Computed values

* O3Sb2 [P21/c]: MACE-MPA-0 (machine-learned potential) (remark: doubtful: it includes the strain energy of another functional's geometry) ΔE_f -1.48 eV per atom [experiment: O3Sb2 (phase not stated): formation enthalpy = -699.2 kJ/mol, or -1.449 eV/atom (298 K)]
* Gd9ZnGa2 intermetallic [Cmmm]: r²SCAN min. optical phonon freq. at Γ (imag. as negative) 47.10 cm^-1
* AsBrPo [P3m1]: LDA (VWN) (remark: doubtful: the gap is so narrow that the bands may be inverted) effective mass of electrons 0.27 m_0
* Al4GeS10Zr [Amm2], +0.5% (100) biaxial strain: r²SCAN first-shell Ge bond distance (max.) 2.550 angstrom, ε_⊥ (normal to the (100) plane) -0.385 %